DFT results

Compound & Symmetry & Case & Method & Remark & Specific surface energy [J/m2] \\
\hline
(11-20)-oriented hcp rhenium surface & P6_3/mmc & 9.7 Å film & MACE-MPA-0 (machine-learned potential) & - & 3.28 \\
(001)-oriented YSc2N3 surface & Cmcm & 4.7 Å film & DFT-PBE & - & 0.95 \\
(100)-oriented ZrPtGe2 surface & Pmn2_1 & 8.2 Å film & DFT-PBE & - & 1.15 \\
(001)-oriented iridium monosilicide surface & P2_13 & 9.5 Å film & PET-MAD-S 1.6 (machine-learned potential) & - & 1.36 \\
rock-salt LiCl & Fm-3m & (110) surface, 3.6 Å film & DFT-PBE & - & 0.21 \\
(010)-oriented TiMoP2 surface & Imm2 & 8.3 Å film & SevenNet-l3i5 (machine-learned potential) & - & 2.02 \\
(11-20)-oriented scandium monophosphide surface & P6_3/mmc & 5.5 Å film & DFT (r2SCAN) & doubtful: it includes the strain energy of another functional's geometry & 1.65 \\
(11-20)-oriented CoCu surface & R-3m & 7.5 Å film & PBE+rVV10L & doubtful: it includes the strain energy of another functional's geometry & 2.29 \\
(100)-oriented RuPdNiSi6 surface & I4mm & 5.9 Å film & DFT-PBE & - & 1.19 \\
(11-20)-oriented GaAl2PAs2 surface & P3m1 & 4.0 Å film & SevenNet-l3i5 (machine-learned potential) & - & 0.58 \\
(101)-oriented rutile germanium(IV) oxide surface & P4_2/mnm & 7.3 Å film & DFT-PBE & doubtful: it includes the strain energy of another functional's geometry & 1.46 \\
Ca2Ge & Pnma & (010) surface, 9.6 Å film & PET-OMat-S (machine-learned potential) & - & 0.67 \\